Computed values

Compound, Case, Functional, Remark, Result
amorphous Ga-Zn oxide (Ga:Zn = 5:1), "Ga atom (bonded to 5 O at 1.84 to 2.34 Å), defect-free, quenched sample 8", r²SCAN with semicore states, "such values missed their lab check; a learned potential made the glass; the sign means little, as η is near 1", ⁷¹Ga quadrupolar coupling constant C_Q 11.6 MHz
amorphous Ga-Zn oxide (Ga:Zn = 2:1), "Ga atom (bonded to 5 O at 1.86 to 2.15 Å), defect-free, quenched sample 5", r²SCAN with semicore states, such values missed their lab check; a learned potential made the glass, ⁷¹Ga quadrupolar coupling constant C_Q -8.7 MHz
a-InGaO (In:Ga = 1:5), "Ga atom (bonded to 4 O; to 5 O without the defect; 2.52 Å from the defect) at an O vacancy holding one H (charge +1; as H on metal; the missing O was bonded to 4 Ga; nearest metals Ga at 1.9 Å, Ga at 2.2 Å, Ga at 2.3 Å, Ga at 2.5 Å and Ga at 3.3 Å)", DFT (r2SCAN), such values missed their lab check; a learned potential made the glass, ⁷¹Ga quadrupolar coupling constant C_Q -19.2 MHz; EFG tensor asymmetry 0.69